Computed values

Task: estimate the GGA-PBE result for Ag2In3 (space group #164) (using the Pd2In3 cell parameters).
Answer: electronic density of states near the Fermi level (within about 0.2 eV) 0.361 states/eV per atom